Simulation summary

thermal atomic layer deposition of Ru on Ru(10-11) using RuCp2 and O<sub>2</sub> (doses: 10 Pa for 2 s then 100 Pa for 10 s, with 5 s purges) was studied in a mean-field microkinetic model on optB88-vdW//rev-vdW-DF2 (worse than guessing on published processes) (remark: this model missed its lab check; the model has no sink for the precursor's carbon, so any that stays limits growth; no sign that the precursor is stable; saturation is unsure, as dense layers rebuild the surface; the window has gaps), where its highest temperature of the ALD window, scanned from 50 to 400 °C equals 400 °C. thermal ALD of Rh on Rh(100) from Rh(MeCp)(chd), then H2 (doses: 10 Pa for 2 s then 100 Pa for 10 s, with 5 s purges, chd: 1,3-cyclohexadiene) was studied in a mean-field microkinetic model on optB88-vdW//rev-vdW-DF2 (worse than guessing on published processes) (remark: this model missed its lab check; the model has no sink for the precursor's carbon, so any that stays limits growth; no sign that the precursor is stable; near this end, a gap in growth may be false, as a full layer can jam in the model), where its highest temperature of the ALD window, scanned from 50 to 400 °C equals 125 °C.